Mo(C6H6)(NH2)* → Mo(NH2)* + C6H6* on the Mo/N-terminated β-Mo2N(001) surface by r²SCAN+rVV10//rev-vdW-DF2 (remark: this method puts whole depositions too far uphill) => reaction energy with each species adsorbed separately -0.43 eV
a-InGaZnO4 obtained at a quenching rate of 3 K ps⁻¹, H atom (of a hydroxyl; nearest O at 0.990 and 1.70 Å; its O has Zn at 1.94 Å (which has 4 O), In at 2.11 Å (5 O)) at interstitial H (charge +1; as a hydroxyl; nearest metals Zn at 2.5 Å, In at 2.6 Å, Ga at 2.9 Å, Zn at 2.9 Å and Zn at 3.1 Å) by LAK on r²SCAN geometries (remark: such values missed their lab check, which had only other elements; a learned potential made the glass; includes a lasting rearrangement of the glass) => ²H QCC (C_Q) 0.213 MHz, electric-field-gradient (EFG) asymmetry η 0.04
SiBr4 adsorbate on a hydroxylated monoclinic HfO2(-111) surface with terminal and bridging OH coverages of 2.3 and 2.3 per nm², respectively, coverage 0.76 per nm², reacted: split into SiBr3 (on Hf and O) and Br (on Hf), 1 Br-Si bond opened by ωB97M-V//r²SCAN+rVV10 (remark: not checked against measurements; other products may be lower) => reaction energy for chemisorption from the gas, with reaction at the surface (negative = exothermic) -2.89 eV
clean (0001) surface of ruthenium, Al atom (in C2H6Al; bonded to 2 C, and to 3 Ru of the surface) of the adsorbed product of the step AlMe3 → AlMe2* + Me*, surface coverage 0.99 nm⁻² by r²SCAN ΔSCF on r²SCAN+rVV10 geometries (remark: not checked against measurements; the product may have lower forms) => core-level Al 2p3/2 binding-energy shift (relative to Al bonded to 3 C in gaseous AlMe3, after adding the adsorbate-free surface's work function) -1.82 eV, initial-state part of the Al 2p3/2 shift (relative to Al bonded to 3 C in gaseous AlMe3, after adding the adsorbate-free surface's work function) 1.45 eV, final-state (screening) part of the Al 2p3/2 shift (relative to Al bonded to 3 C in gaseous AlMe3, after adding the adsorbate-free surface's work function) -3.27 eV
wz-GaN with a cation-site La concentration of 33.3%, (0001) epitaxial film, -3% biaxial strain, alloy modeled by one Ga32La16N48 SQS by PBEsol (remark: not checked against measurements) => a lattice parameter 3.328 angstrom, unit-cell dimension along the c axis 5.659 angstrom
Ge-I, substitutional nickel (Ni_{Ge}) by HSE06 (remark: an unsure finite-size correction; spin-orbit coupling matters here, and is left out; less sure for a partly filled d or f shell; a charge may not be stable; this method missed its lab check) => (−/2−) CTL above the VBM 0.71 eV, (−/2−) CTL below the CBM 0.05 eV [observed: Ge (Fd-3m): defect level above the valence band 0.22 eV (for Ni, double acceptor, first ionisation level), defect level below the conduction band 0.3 eV (for Ni, double acceptor, A2- state, resistivity)]
gaseous AsF2Cl, name: chlorodifluoroarsine by ωB97X-D3(BJ) => zero point energy (ZPE) 0.162 eV
SiMe(NMe2)3 adsorbed on hydroxylated α-Al2O3(0001), with 15.3 bridging OH per nm², coverage 0.73 per nm², intact by r²SCAN+rVV10 (remark: not checked against measurements) => adsorption energy, negative when adsorption is favourable -0.83 eV